First-principles data

We ran r²SCAN+U+rVV10 on KMnBr3 (space group Pnma) and found that its theoretical lowest direct bandgap is 3.76 eV.
We ran r²SCAN+rVV10 on CsAg₅Te₃ (space group P4₂/mnm, No. 136) and found that its theoretical lowest direct bandgap is 0.17 eV and its theoretical E_g^SOC is 0.08 eV.
We ran r2SCAN on Ba₂CdB₆O₁₂ (space group R3̄, No. 148) and found that its theoretical lowest direct bandgap is 5.58 eV.
We ran r2SCAN on Nd₂MgSnO₆ (space group P2₁/c, No. 14) (remark: 4f levels left out) and found that its theoretical lowest direct bandgap is 5.01 eV, its theoretical E_g^SOC is 4.92 eV and its theoretical minimum direct band gap with spin-orbit coupling is 4.99 eV.
When AuOCl (space group R-3) is calculated with r2SCAN, the theoretical lowest direct bandgap is 1.44 eV and the theoretical E_g^SOC is 1.31 eV.
We ran r2SCAN on xenotime-type LuAsO₄ and found that its theoretical lowest direct bandgap is 4.71 eV.
We ran r²SCAN+U on Co₃(BO₃)(PO₄) (space group Cm, No. 8) and found that its theoretical lowest direct bandgap is 3.44 eV.
When LiCl·H₂O (space group Cmcm, No. 63) is calculated with r2SCAN, the theoretical lowest direct bandgap is 6.17 eV.
We ran r²SCAN+rVV10 on NdTeCl (space group P4/nmm, No. 129) (remark: 4f levels left out) and found that its theoretical lowest direct bandgap is 0.72 eV, its theoretical E_g^SOC is 0.41 eV and its theoretical minimum direct band gap with spin-orbit coupling is 0.41 eV.
We ran r²SCAN+rVV10 on Bi₂InS₄F (space group C2/m, No. 12) and found that its theoretical lowest direct bandgap is 1.64 eV and its theoretical E_g^SOC is 1.20 eV.
When InTeS (space group P21/c) is calculated with r²SCAN+rVV10, the theoretical lowest direct bandgap is 0.66 eV and the theoretical E_g^SOC is 0.12 eV.
When Ag₃(AsF₆)F₆ (space group P1̄, No. 2) is calculated with r2SCAN, the theoretical lowest direct bandgap is 0.34 eV.